Simulation summary

yttrium monotelluride [P-6m2]
functional: DFT (PBEsol)
ρλ figure of merit for basal-plane transport: 11.92 10⁻¹⁶ Ω m²
product of resistivity and electron mean free path along the c direction: 15.39 10⁻¹⁶ Ω m²

NiAs-type PtSn, -2.4% biaxial strain parallel to (0001)
functional: DFT (PBEsol)
ρλ figure of merit for basal-plane transport: 8.560 10⁻¹⁶ Ω m²
product of resistivity and electron mean free path along the c direction: 15.72 10⁻¹⁶ Ω m²
strain energy: 20.30 meV per atom
average in-plane stress (σxx + σyy)/2 (tensile > 0): -6.903 GPa

Ag3Ga [P-3m1]
functional: DFT (PBEsol)
ρλ figure of merit for basal-plane transport: 8.084 10⁻¹⁶ Ω m²
product of resistivity and electron mean free path along the c direction: 10.80 10⁻¹⁶ Ω m²

C2MoW [P-6m2]
functional: DFT (PBEsol)
ρλ figure of merit for basal-plane transport: 18.18 10⁻¹⁶ Ω m²
product of resistivity and electron mean free path along the c direction: 22.65 10⁻¹⁶ Ω m²